PBEsol+DMFT run on TiPt2Al [P4/mmm, No. 123], -2% isotropic strain within the (001) plane finished: maximum PM-phase persistent d-shell moment = 0.260 Bohr magnetons, maximum short-time (τ = 0) d-shell moment = 1.630 Bohr magnetons, effective mass enhancement = 1.199
PBEsol run on TaMn2Ga [P4/mmm, No. 123], +2.4% isotropic strain within the (001) plane finished: electronic DOS in a window of about ±0.2 eV centered on the Fermi energy = 0.705 states/eV per atom, mean Fermi velocity ⟨v_F⟩ = 2.208 10⁵ m/s, spin polarization near the Fermi level = -78.69 %, maximum local spin moment = 1.170 Bohr magnetons, E_MAE (easy axis > 0) = 0.256 meV per atom, volumetric magnetocrystalline anisotropy K_mc (positive for easy axis, negative for easy plane) = 3.083 MJ/m³
PBEsol run on MnPtCoGe [F-43m, No. 216] finished: average volume per atom = 13.2 Å3/atom
r²SCAN run on Ca6IrO [P-31m, No. 162] finished: stiffness matrix element C44 = 5.81 GPa, VRH Poisson's ratio = 0.336, polycrystalline P-wave velocity = 3.502 km s⁻¹, v_t (polycrystal) = 1.742 km s⁻¹, Debye characteristic temperature from elastic data = 183.4 K
r2SCAN+D3(BJ)-ATM run on C6H6IP [P2_1/m, No. 11], pressurized to 1 GPa finished: calculated energy gap = 2.62 eV
rSCAN run on Ba2MgN2 [I4/mmm, No. 139] (remark: doubtful: it includes the strain energy of another functional's geometry) finished: formation energy = -0.55 eV/atom
PET-OMat-S (machine-learned potential) run on V3Ru2 [P4/mmm, No. 123] finished: formation energy = -0.26 eV/atom
r²SCAN run on Mg2CdS2Te [Cmc21], +1.5% biaxial strain in the (001) plane finished: total energy per atom referenced to zero strain = 2.999 meV per atom, avg. in-plane stress (+ = tension) = 1.253 GPa
HSE06 run on SbP3N4 [Cm, No. 8] (remark: doubtful: the gap is so narrow that the bands may be crossed or inverted) finished: calculated energy gap = 0.14 eV
r²SCAN run on Mo3Al4 [I4/mmm, No. 139] finished: average volume per atom = 15.2 Å3/atom
r²SCAN run on ZrSiC2 [P3m1, No. 156], +1.5% isotropic strain within the (0001) plane finished: reciprocal of the direction-averaged inverse hole effective mass = 0.433 m0, total energy per atom referenced to zero strain = 5.205 meV per atom, avg. in-plane stress (+ = tension) = 4.115 GPa
rVV10 run on SrPbSCl2 [P2/m, No. 10] (remark: without LO-TO splitting) finished: top zone-centre optical mode = 223 1/cm